First-principles data

C on O's site in a stack of monoclinic HfO2(001) between TaN(001) electrodes, 2.2 Å from the electrode's outer plane at interface 1, at a site bonded to 2 Hf + 1 Ta, 7.5×10¹³ per cm² / PBEsol (remark: one site in one model; only its sign was checked against measurements) / shift of the electron barrier (positive if the effective work function rises) 0.21 eV
O vacancy in a stack of monoclinic HfO2(010) sandwiched between TiN(001) electrodes, 4.4 Å from the electrode's outer plane at interface 1, in the monoclinic HfO2, at a site bonded to 4 Hf, 9.4×10¹³ per cm² / LAK (remark: one site in one model; another form of the defect shifts it differently; only its sign was checked against measurements) / shift of the electron barrier (positive if the effective work function rises) 0.12 eV
interstitial O in a stack of amorphous HfO2 between W(110) electrodes, 2.2 Å from the electrode's outer plane at interface 2, 8.8×10¹³ per cm² / PBEsol (remark: one site in one model; includes another atom's leaving its site; includes a wider rearrangement of the stack; another form of the defect shifts it differently; only its sign was checked against measurements) / shift of the electron barrier (positive if the effective work function rises) 0.10 eV
Al on N's site in a stack of monoclinic ZrO2(010) between TiN(001) electrodes, 2.4 Å from the electrode's outer plane at interface 1, at a site bonded to 5 Ti, 9.2×10¹³ per cm² / PBEsol (remark: one site in one model; the defect moves or rebonds away from this site; includes another atom's leaving its site; includes a wider rearrangement of the stack; the oxide holds a little charge at the Fermi level; only its sign was checked against measurements) / shift of the electron barrier (positive if the effective work function rises) -0.10 eV